HfS3 (P21/m), Co substituting for Hf, 1 in 8
functional: CAM-B3LYP
remark: doubtful
calculated widest gap near the Fermi level: 2.656 eV
observed: undoped HfS3 (ZrSe3 type, P21/m): optical gap = 2.8 eV (optical absorption)